Computed values

formula; case; theory; remark; reaction enthalpy at 298 K [kJ/mol]
Nb(N(CH₃)₂)5 + H → Nb(CH₃NCH₂)(N(CH₃)₂)4 + H₂ in the gas phase; -; PBE0-D3(BJ)//ωB97X-D3(BJ); the same calculation in ωB97M-V missed its lab check on transition metals' reaction enthalpies; -96.7
gas-phase abstraction Ir(cod)Cp + CH3 → Ir(cyclo[CH2CH2CHCHCH2CHCHCH])Cp + CH4; cod: 1,5-cyclooctadiene; PBE0-D3(BJ)//ωB97X-D3(BJ); the same calculation in ωB97M-V missed its lab check on transition metals' reaction enthalpies; -58.1